Calculated properties

We ran HSE on substitutional titanium on the boron site (TiB) in cubic BN (space group #216) (charge -1, spin 1, about Td symmetry, nucleus: B with 4 N at 1.53 to 1.57 Å, 5.13 Å from the atom with the most spin, mean of 12 alike) (remark: in a test radical the isotropic part was over 25% off the all-electron value) and found that its principal ¹¹B hyperfine value (smallest in size) is 0.03 MHz, its principal ¹¹B hyperfine value (middle in size) is 0.16 MHz, its principal ¹¹B hyperfine value (largest in size) is 0.56 MHz and its core-polarization part of the isotropic ¹¹B hyperfine coupling is -0.02 MHz.